Calculated properties

formula & symmetry & method & result \\
\hline
orthorhombic Ti₈CrBi₂ & No. 71 & r²SCAN & product of resistivity and electron mean free path along the least favourable axis 39.2 ×10⁻¹⁶ Ω m² \\
monoclinic Ti₅Ta & No. 8 & r²SCAN & product of resistivity and electron mean free path along the least favourable axis 22.0 ×10⁻¹⁶ Ω m² \\
monoclinic Sr₂Au₂Al & No. 15 & r²SCAN & product of resistivity and electron mean free path along the least favourable axis 30.4 ×10⁻¹⁶ Ω m² \\
SrMo6Se4S4 & P1 & r²SCAN & product of resistivity and electron mean free path along the least favourable axis 365 ×10⁻¹⁶ Ω m² \\
tetragonal ordered CaNi₂Ge₁.₅Si₀.₅ & No. 115 & r²SCAN & product of resistivity and electron mean free path along the least favourable axis 26.2 ×10⁻¹⁶ Ω m² \\
tetragonal V₆FeCo & No. 123 & r²SCAN & product of resistivity and electron mean free path along the least favourable axis 15.9 ×10⁻¹⁶ Ω m²; transport spin polarisation -35 % \\
orthorhombic HoPtGe₂ & No. 71 & r²SCAN & product of resistivity and electron mean free path along the least favourable axis 45.5 ×10⁻¹⁶ Ω m² \\
tetragonal Ba₂Bi₃ & No. 127 & r2SCAN+rVV10 & product of resistivity and electron mean free path along the least favourable axis 35.2 ×10⁻¹⁶ Ω m² \\